Simulation summary

1. BeCuF4 (P2_1/c, #14): AM05+SOC magnetic moment per atom 0.2 μB per atom
2. copper metavanadate (CuV2O6) (P-1, #2): r2SCAN meta-GGA magnetic moment per atom 0.1 μB per atom
3. Cr2Pt3 (I4/mmm, #139): DFT (PBEsol) (remark: doubtful) magnetic moment per atom 0.1 μB per atom
4. Er2PdAg (P4/mmm, #123): DFT (PBEsol) magnetic moment per atom 1.2 μB per atom